Simulation summary

Crystal, Symmetry, Method, Result, measured
KZnP, "P6_3/mmc, No. 194", r2SCAN, calculated density 3.10 g/cm^3, -
NaYBr4, "I4_1/a, No. 88", optB86b-vdW, calculated density 4.07 g/cm^3, -
CuNbTe2, "P6_3mc, No. 186", r2SCAN+rVV10, calculated density 7.46 g/cm^3; decomposition energy (negative if stable) 85 meV/atom; cohesive energy 4.30 eV per atom, -
HfNbN2, R-3m, r2SCAN, calculated density 11.10 g/cm^3; cohesive energy 7.12 eV per atom; Fermi-level density of states 0.32 per eV per atom, -
FeAlO2(OH)2, "Cc, No. 9", r2SCAN+U, calculated density 4.01 g/cm^3, -
SrGa2P2, "R-3m, No. 166", r2SCAN, calculated density 4.29 g/cm^3; decomposition energy (negative if stable) 12 meV/atom; cohesive energy 3.64 eV per atom, -
RbBiS2, "R-3m, No. 166", PBE, calculated density 5.05 g/cm^3; decomposition energy (negative if stable) -59 meV/atom; cohesive energy 3.14 eV per atom, -
K2PbNi2(CN)4, "Fmm2, No. 42", r2SCAN, calculated density 3.67 g/cm^3; decomposition energy (negative if stable) 107 meV/atom; cohesive energy 5.01 eV per atom, -
ZnThSnBr8, I-4, optB86b-vdW, calculated density 5.19 g/cm^3; decomposition energy (negative if stable) 46 meV/atom, -
Zr3Te3SeS, "R-3m, No. 166", r2SCAN+rVV10, calculated density 6.11 g/cm^3; decomposition energy (negative if stable) 31 meV/atom; cohesive energy 5.24 eV per atom; Fermi-level density of states 0.24 per eV per atom, -
CsMgBr3, "Pm-3m, No. 221", r2SCAN+rVV10, calculated density 4.31 g/cm^3; decomposition energy (negative if stable) 29 meV/atom; cohesive energy 3.29 eV per atom, -
Hg2Fe3O2F7, "C2/m, No. 12", r2SCAN+U, calculated density 6.27 g/cm^3; decomposition energy (negative if stable) 15 meV/atom, -
BaAl2O(BO3)2, "R32, No. 155", r2SCAN, calculated density 3.02 g/cm^3; decomposition energy (negative if stable) 16 meV/atom; cohesive energy 6.52 eV per atom, -
CoAsS, "P2_13, No. 198", r2SCAN, calculated density 6.41 g/cm^3; decomposition energy (negative if stable) 12 meV/atom; cohesive energy 3.99 eV per atom, density 6330 kg/m³ (cobaltite)
YAg2, I4/mmm, r2SCAN, calculated density 7.94 g/cm^3; decomposition energy (negative if stable) -41 meV/atom; cohesive energy 3.60 eV per atom; Fermi-level density of states 0.38 per eV per atom, -
YSb, P63/mmc, r2SCAN+rVV10, calculated density 5.96 g/cm^3; decomposition energy (negative if stable) 200 meV/atom; cohesive energy 4.77 eV per atom; Fermi-level density of states 0.26 per eV per atom, "YSb (Fm-3m): density 5.97 g/cm³ (298 K), cohesive energy 4.72 eV per atom (heats of formation)"
CsNaO, "R-3m, No. 166", r2SCAN+rVV10, calculated density 4.24 g/cm^3; cohesive energy 2.86 eV per atom, -
LaNi6Si2, "Cmcm, No. 63", r2SCAN, calculated density 7.23 g/cm^3; cohesive energy 5.00 eV per atom; Fermi-level density of states 0.727 per eV per atom, -
γ-LiFeO2, -, PBE, calculated density 4.26 g/cm^3; decomposition energy (negative if stable) 98 meV/atom; cohesive energy 4.76 eV per atom, "LiFeO2 (cubic, Fm-3m): density 4.368 g/cm³ (single crystal)"
NiO(OH), "Cm, No. 8", r2SCAN+U, calculated density 4.64 g/cm^3; decomposition energy (negative if stable) 40 meV/atom, NiO(OH) (β): density 4.68 g/cm³
HoHSe, P-6m2, r2SCAN, calculated density 8.32 g/cm^3; decomposition energy (negative if stable) -120 meV/atom, -
α-CuInSe2, -, PBE, calculated density 5.49 g/cm^3; decomposition energy (negative if stable) -43 meV/atom; cohesive energy 3.21 eV per atom; Fermi-level density of states 0.008 per eV per atom, "density 5.77 g/cm³ (chalcopyrite), cohesive energy 3.239 eV per atom (heat of atomization)"
Rb4Ti4Si3O16, P-43m, r2SCAN, calculated density 3.24 g/cm^3; cohesive energy 5.94 eV per atom, -
RbCr(SeO4)2, "P-3, No. 147", r2SCAN, calculated density 3.85 g/cm^3; decomposition energy (negative if stable) -21 meV/atom; cohesive energy 3.98 eV per atom, -
PbIF, P4/nmm, r2SCAN+rVV10, calculated density 7.43 g/cm^3; decomposition energy (negative if stable) -18 meV/atom; cohesive energy 3.50 eV per atom, -
monoclinic KCrF3, -, r2SCAN, calculated density 3.40 g/cm^3; decomposition energy (negative if stable) 66 meV/atom; cohesive energy 4.27 eV per atom, -
Ti3Ni2Be7, R-3m, r2SCAN, calculated density 4.20 g/cm^3; cohesive energy 4.45 eV per atom; Fermi-level density of states 0.55 per eV per atom, -
Ce2Ir5B2, "R-3m, No. 166", PBE, calculated density 15.13 g/cm^3; decomposition energy (negative if stable) -42 meV/atom; cohesive energy 7.18 eV per atom; Fermi-level density of states 0.83 per eV per atom, -
YSbTe, P4/nmm, PBE, calculated density 6.60 g/cm^3; decomposition energy (negative if stable) -50 meV/atom; cohesive energy 4.22 eV per atom; Fermi-level density of states 0.25 per eV per atom, -
Tl2O3, "R-3m, No. 166", r2SCAN, calculated density 10.25 g/cm^3; decomposition energy (negative if stable) 155 meV/atom; cohesive energy 3.17 eV per atom, "Tl2O3 (Ia-3): density 10.038 g/cm³ (273 K, vacancy-containing, oxygen-deficient sample), cohesive energy 3.12 eV per atom (heats of formation)"
Ba6Ho3AlO12, "R-3, No. 148", HSE06, calculated density 6.97 g/cm^3; decomposition energy (negative if stable) 44 meV/atom, -
NbRh3, "Pm-3m, No. 221", r2SCAN, calculated density 11.54 g/cm^3; decomposition energy (negative if stable) 7 meV/atom; cohesive energy 6.26 eV per atom; Fermi-level density of states 0.50 per eV per atom, -